| Formula | Symmetry | System | Functional | Remark | Result |
|---|---|---|---|---|---|
| a-GaZnO (Ga:Zn = 1:1) | - | O atom (of a hydroxyl; neighbours Ga at 1.91 Å (which has 4 O), Zn at 2.03 Å (4 O), Zn at 2.12 Å (4 O); H at 1.027 Å; 1.03 Å from the defect) at interstitial H (charge -1; as a hydroxyl; nearest metals Zn at 2.5 Å, Ga at 2.5 Å, Zn at 2.5 Å, Ga at 2.6 Å and Ga at 3.0 Å) | r2SCAN | not checked against measurements; a learned potential made the glass; metals trap two of the electrons; includes a lasting rearrangement of the glass; without the cell's charged background, about 0.2 eV higher per unit of positive charge; with the core hole its sign may differ | O 1s XPS binding energy shift (initial-state approximation) referenced to the mean of all O sites in the defect-free film 1.14 eV; O 1s binding energy shift in the initial-state approximation, relative to the same atom without the defect 1.69 eV |
| restructured amorphous Si3N4 with fluorine and NH | - | one impact of a neutral 35 eV Ar atom, perpendicular incidence, impact site 0.1 Å from the centre of the largest hollow among the top atoms, path missing H (1.7 Å below the top) by 0.24 Å and N (2.5 Å below the top) by 0.37 Å, slab temperature 0 K | r²SCAN molecular dynamics | not checked against measurements; the slab is thin for this impact; one trajectory, not a mean; a learned potential made the glass | kinetic energy retained by the reflected argon 3.00 eV; kinetic energy of reflected argon normalised to its impact energy (E/E0) 8.6 %; angle between the outgoing direction of the reflected Ar and the surface normal 22 °; angle between the incident and final velocities of the scattered Ar 158 ° |
| rearranged form of fluorinated monoclinic HfO2(-111), with F, then modified (O replaced by 2 F: 1.5 per nm²) | - | recoil ejection of HfF5 from the surface, kick along the outward normal to the group HfF5 as a whole with ligands that it shared with its neighbours, which has 2 Hf-O, 1 Hf-F and 5 F-Hf bonds to the surface and whose Hf lies 3.77 Å below the highest atom, 1.31 nm² cell at 0 K | HSE06 on r²SCAN geometries | not checked against measurements | frozen-fragment dissociation energy for loss of neutral HfF5 15.22 eV |
| gaseous MnO | - | name: manganese monoxide | binary-encounter-Bethe (BEB) theory on Hartree-Fock orbitals with an ωB97M-V threshold | not checked against measurements; its ionization threshold is unsure | total electron impact ionisation cross-section at 70 eV 5.14 Å²; total electron impact ionisation cross-section at 100 eV 5.12 Å² |
| the first intermediate in the aqueous cleavage of the Si-O bond of SiF3-OSi(OH)3 (a cluster model of SiO2) by HF2⁻ | - | 2 further explicit waters, etchant at 1 mol/L, associative path; at this point: adduct | ωB97M-V/SMD//B3LYP-D4 | - | Si-O Wiberg bond order (bond to the leaving group) 0.67; intrinsic atomic orbital (IAO) charge on the Si center 2.06 e; q_IAO(leaving O) -1.03 e |
| AlN(0001) with adsorbed H | - | reaction Ga(C2H5)3(g) + H* → Ga(C2H5)2* + C2H6(g) (exchange with a surface group; the molecule's C atom bonds to the surface group's H atom, and the rest of the molecule stays on the surface) at a surface Al atom, H on 3 of every 4 surface atoms, 1.00 nm² slab cell | HSE06-D3(BJ)//r²SCAN+rVV10 | not checked against measurements; other bonds change too | energy of reaction between isolated reactants and isolated products -2.74 eV; reaction energy excluding product desorption (separated reactants to adsorbed products) -3.45 eV; desorption energy of the gaseous product 0.71 eV |
| adsorbate-free Pd(111) | - | surface Pd atom (bonded to 9 Pd, and to As of the adsorbate; level with the adsorbate-free surface's top heavy atom; one of 2 alike) beside reacted AsH3 (split into As (on Pd) and 3 × H (on Pd)), coverage = 0.95/nm2 | PBEsol ΔSCF on r²SCAN+rVV10 geometries | its lab check passed, but had no case like this; other products may be lower | EB(Pd 3d5/2) (EF = 0, calibrated to one experimental line) 335.70 eV; ΔEB(Pd 3d5/2) relative to the substrate line 0.62 eV |
| Ni2Al3 | P-3m1, #164 | indium diffusing by the vacancy mechanism, In substituting for Ni together with an Ni vacancy as the initial state, whose lowest-energy solute-vacancy complex places In on an Al site | PBEsol on r²SCAN geometries | not checked against measurements; the host rearranges differently round the pair and the lone vacancy | solute–vacancy binding energy (positive = attractive) 0.83 eV |